Task: estimate the SevenNet-l3i5 (machine-learned potential) result for ordered Sn₀.₃Si₀.₇ (I4̄m2) (uniaxial strain ε = -3% along [110]) (remark: without LO-TO splitting).
Answer: ω_max(Γ) 437 cm-1

Task: estimate the HISS result for NbGeP (P4/nmm) (remark: without LO-TO splitting).
Answer: ω_max(Γ) 404 cm-1

Task: estimate the rigid-ion Morse (force field) result for ZrSnO4 (I-4m2) (+0.8% biaxial strain in the (001) plane) (remark: without LO-TO splitting).
Answer: ω_max(Γ) 856 cm-1

Task: estimate the r²SCAN result for PdPtAgAl (I4/mmm) (remark: without LO-TO splitting).
Answer: ω_max(Γ) 348 cm-1